First-principles data

BaAg2 (space group P6/mmm), (11-20) surface, 12.0 Å film by r2SCAN -> surface energy 0.7 J/m2
ordered W₀.₁Mo₀.₉ (110) (space group P4/mmm, no. 123), film thickness 8.9 Å by HSE06 (remark: doubtful: it includes the strain energy of another functional's geometry) -> surface energy 3.3 J/m2
Cd₃Se₂Te (100) (space group Imm2, no. 44), film thickness 13.2 Å by PBEsol -> surface energy 0.3 J/m2
CdZnO2 (space group Pna21), (100) surface, 14.7 Å film by HISS (remark: doubtful: it includes the strain energy of another functional's geometry) -> surface energy 0.9 J/m2
V₅Au (100) (space group Cmmm, no. 65), film thickness 4.4 Å by mBEEF (remark: doubtful: it includes the strain energy of another functional's geometry) -> surface energy 2.3 J/m2
Y3NiIn5 (space group P-62m), (10-10) surface, 12.8 Å film by PBEsol -> surface energy 1.1 J/m2
TiPtGe₂ (010) (space group Pmc2₁, no. 26), film thickness 12.9 Å by PET-OMAD-S (machine-learned potential) -> surface energy 1.5 J/m2
MgAgSn (110) (space group F4̄3m, no. 216), film thickness 18.2 Å by PET-MAD-S 1.6 (machine-learned potential) -> surface energy 0.9 J/m2
Sc4ZrZn (space group P4/mmm), (110) surface, 4.5 Å film by PBEsol -> surface energy 1.3 J/m2
SrCa₂Zn₂ (100) (space group Cmmm, no. 65), film thickness 8.8 Å by PET-OMAD-S (machine-learned potential) -> surface energy 0.5 J/m2
KLi₂AsBr₆ (112̄0) (space group R3̄, no. 148), film thickness 10.0 Å by r2SCAN (remark: doubtful: it includes the strain energy of another functional's geometry) -> surface energy 0.2 J/m2
Pd₂Ge₃ (100) (space group Pnma, no. 62), film thickness 8.4 Å by HSE06 (remark: doubtful: it includes the strain energy of another functional's geometry) -> surface energy 1.5 J/m2
CsAgCl2 (space group P4/nmm), (100) surface, 12.4 Å film by WC (remark: doubtful: it includes the strain energy of another functional's geometry) -> surface energy 0.2 J/m2
Ti₂Ni₃ (001) (space group Cmcm, no. 63), film thickness 4.3 Å by HSE06 (remark: doubtful: it includes the strain energy of another functional's geometry) -> surface energy 1.9 J/m2
IrB₃ (112̄0) (space group P6₃/mmc, no. 194), film thickness 5.8 Å by TM (remark: doubtful: it includes the strain energy of another functional's geometry) -> surface energy 2.4 J/m2
YCoAl2 (space group Cmcm), (001) surface, 14.0 Å film by r2SCAN -> surface energy 1.7 J/m2
Ca₃InO (112̄0) (space group P6₃/mmc, no. 194), film thickness 13.7 Å by r2SCAN -> surface energy 0.9 J/m2
Cu2InSn (space group Pmmn), (100) surface, 8.2 Å film by SevenNet-l3i5 (machine-learned potential) -> surface energy 0.7 J/m2
BaRh₂In₅ (010) (space group Immm, no. 71), film thickness 19.5 Å by HSE06 (remark: doubtful: it includes the strain energy of another functional's geometry) -> surface energy 0.9 J/m2
NbMo₄ (100) (space group I4/m, no. 87), film thickness 7.1 Å by r2SCAN -> surface energy 3.3 J/m2
PbSbO2I (space group Cmcm), (100) surface, 8.6 Å film by PBEsol -> surface energy 0.5 J/m2
FrRbCu₂Te₂ (010) (space group Cm, no. 8), film thickness 6.5 Å by r2SCAN+rVV10 -> surface energy 0.4 J/m2
Sc₄Pd₂AuGa (101̄0) (space group R3̄m, no. 166), film thickness 4.0 Å by PBEsol -> surface energy 1.5 J/m2
Ca2Rh6B (space group Fm-3m), (111) surface, 9.3 Å film by PET-OMAD-S (machine-learned potential) -> surface energy 1.5 J/m2
Ti₃Pd₄In₂ (101̄0) (space group P3̄m1, no. 164), film thickness 7.7 Å by r2SCAN -> surface energy 1.5 J/m2
RhPt₂B (100) (space group Pmmn, no. 59), film thickness 4.2 Å by HSE06 (remark: doubtful: it includes the strain energy of another functional's geometry) -> surface energy 2.3 J/m2
SrZn₂AlSi (100) (space group I4mm, no. 107), film thickness 10.6 Å by HSE06 (remark: doubtful: it includes the strain energy of another functional's geometry) -> surface energy 0.9 J/m2
Sn2HgS3 (space group I4/mmm), (001) surface, 17.7 Å film by PBEsol -> surface energy 0.3 J/m2
Pd₇Cu₄Ga (101̄0) (space group P3̄m1, no. 164), film thickness 11.0 Å by PET-OMAD-S (machine-learned potential) -> surface energy 1.7 J/m2
Ti3CuGa3 (space group C2/m), (100) surface, 9.8 Å film by PBEsol -> surface energy 2.3 J/m2
B1 zirconium nitride (001), film thickness 15.9 Å by SevenNet-0 (machine-learned potential) -> surface energy 1.1 J/m2
Mn₃Co₂ (001) (space group C2/c, no. 15), film thickness 5.8 Å by optPBE-vdW (remark: doubtful: it includes the strain energy of another functional's geometry) -> surface energy 3.1 J/m2